{"compound": "amorphous InGaZnO4", "system": "O atom (bonded to 2 In and 1 Ga at 1.90 to 2.17 Å), defect-free, quenched sample 1", "method": "LAK on r2SCAN geometries", "remark": "such values missed their lab check; a learned potential made the glass", "¹⁷O quadrupolar coupling constant C_Q [MHz]": 4.94}